DFT results

crystal; space group; case; theory; calculated minimum direct energy gap [eV]
MgLa2SiO6; R-3; -2.4% biaxial strain parallel to (0001); PBEsol0; 6.090